First-principles data

CaZn2 (space group Imma), partner: Al(111), face: (0 1 1) by DFT-PBEsol → PBEsol work of adhesion W_ad of the interface with Al(111) 1.31 J/m2, wetting ratio W_ad/2γ with Al(111) (PBEsol) 0.67, γ_int with Al(111) (PBEsol) 0.38 J/m2